formula, method, work of separation per unit area [J/m²], shortest interatomic distance across the interface [Å], interface dipole barrier [eV]
"tetragonal HfSiO4(110) deposited on TiO2(100) [P42/mnm], coincidence cell 2", r2SCAN+rVV10, 2.04, 1.94, 0.299